[DFT (r2SCAN)] orthorhombic La₂Ni₃Si (space group Fmmm): imaginary part of the interband dielectric function at 0.5 eV = 98, imaginary part of the interband dielectric function at 0.75 eV = 55, imaginary part of the interband dielectric function at 1 eV = 41, imaginary part of the interband dielectric function at 1.25 eV = 38, imaginary part of the interband dielectric function at 1.5 eV = 31, imaginary part of the interband dielectric function at 2 eV = 19
[DFT (r2SCAN)] PdAg2Zn (space group P4/mmm): imaginary part of the interband dielectric function at 0.5 eV = 32, imaginary part of the interband dielectric function at 0.75 eV = 34, imaginary part of the interband dielectric function at 1 eV = 36, imaginary part of the interband dielectric function at 1.25 eV = 28, imaginary part of the interband dielectric function at 1.5 eV = 21, imaginary part of the interband dielectric function at 2 eV = 15
[DFT (r2SCAN)] orthorhombic ordered Ba₀.₅Ca₀.₅Zn₅ (space group Pmmm): imaginary part of the interband dielectric function at 3 eV = 12, imaginary part of the interband dielectric function at 5 eV = 4.2
[DFT (r2SCAN)] rhombohedral Rb₂PaW₃O₁₂ (space group R-3m): imaginary part of the interband dielectric function at 0.5 eV = 0.33, imaginary part of the interband dielectric function at 0.75 eV = 0.10, imaginary part of the interband dielectric function at 1 eV = 0.12, imaginary part of the interband dielectric function at 1.25 eV = 0.14, imaginary part of the interband dielectric function at 1.5 eV = 0.18, imaginary part of the interband dielectric function at 2 eV = 0.06
[DFT (r2SCAN)] orthorhombic ScZn₂Sn₂ (space group Cmcm): imaginary part of the interband dielectric function at 3 eV = 19, imaginary part of the interband dielectric function at 5 eV = 6.8
[r2SCAN+rVV10] monoclinic Y₆Sb₅Se (space group C2/m): imaginary part of the interband dielectric function at 3 eV = 10, imaginary part of the interband dielectric function at 5 eV = 10
[DFT (r2SCAN)] Zr2Se3 (space group C2/m): imaginary part of the interband dielectric function at 3 eV = 4.2, imaginary part of the interband dielectric function at 5 eV = 8.6
[DFT (r2SCAN)] orthorhombic Li₅Cu₄P₆ (space group Immm): imaginary part of the interband dielectric function at 0.5 eV = 11, imaginary part of the interband dielectric function at 0.75 eV = 9.2, imaginary part of the interband dielectric function at 1 eV = 8.4, imaginary part of the interband dielectric function at 1.25 eV = 6.6, imaginary part of the interband dielectric function at 1.5 eV = 4.3, imaginary part of the interband dielectric function at 2 eV = 3.5